{"compound": "O1 Zn1", "system": "tin replacing zinc (SnZn), charge +1, spin 1/2, about C3v symmetry, nucleus: O with 1 Sn at 2.02 Å and 3 Zn at 2.04 Å, 2.02 Å from the atom with the most spin, mean of 4 alike", "method": "r²SCAN on HSE06 geometries", "remark": "probably depends on the cell's size", "¹⁷O NQCC [MHz]": -2.90, "site spin magnetisation (Voronoi-cell integration) [electrons]": 0.060}
{"compound": "α-quartz SiO2", "space_group": "P3221, No. 154", "system": "hydrogen-boron pair (H_i–B_Si), charge +1, spin 1/2, about C1 symmetry, nucleus: O with 1 B at 1.41 Å and 1 Si at 1.65 Å, 2.24 Å from the atom with the most spin", "method": "r²SCAN on HSE06 geometries", "remark": "HSE06, which gave the structure, may spread the hole too far", "¹⁷O NQCC [MHz]": 6.78, "site spin magnetisation (Voronoi-cell integration) [electrons]": 0.295}
{"compound": "monoclinic HfO2", "space_group": "P21/c", "system": "C on O's site next to F on O's site, charge +2, spin 1/2, on the O site with 3 Hf at a mean 2.08 Å and the O site with 3 Hf at a mean 2.08 Å, about C1 symmetry, nucleus: O with 3 Hf at 2.05 to 2.13 Å, 2.77 Å from the atom with the most spin", "method": "r²SCAN on HSE06 geometries", "remark": "the sign means little, as η is near 1", "¹⁷O NQCC [MHz]": 0.58}
{"compound": "α-Al2O3", "space_group": "R-3c", "system": "Mg on Al's site, charge +1, spin 1, about C1 symmetry, nucleus: O with 4 Al at 1.87 to 2.02 Å, 2.48 Å from the atom with the most spin", "method": "r²SCAN on HSE06 geometries", "¹⁷O NQCC [MHz]": -1.23, "site spin magnetisation (Voronoi-cell integration) [electrons]": 0.163}
{"compound": "InGaZnO4", "space_group": "P2/m", "system": "Se on O's site, Ga and Zn ordered in rows, charge +3, spin 1/2, on the O site with 1 Ga and 3 In at a mean 2.15 Å, about C1 symmetry, nucleus: O with 1 Zn at 2.00 Å, 2 In at 2.18 to 2.19 Å and 1 Se at 2.28 Å, 2.28 Å from the atom with the most spin", "method": "r²SCAN on HSE06 geometries", "remark": "this charge is never the stable one", "¹⁷O NQCC [MHz]": -4.37, "site spin magnetisation (Voronoi-cell integration) [electrons]": 0.315}
{"compound": "ordered Hf0.5Zr0.5O2", "space_group": "Pc, No. 7", "system": "iron replacing hafnium (FeHf), polar orthorhombic phase, Hf and Zr in alternate (001) planes, charge -1, spin 5/2, about C1 symmetry, nucleus: O with 1 Hf at 2.02 Å, 1 Fe at 2.07 Å and 1 Zr at 2.12 Å, 2.07 Å from the atom with the most spin", "method": "r²SCAN on HSE06 geometries", "¹⁷O NQCC [MHz]": 1.82, "site spin magnetisation (Voronoi-cell integration) [electrons]": 0.112}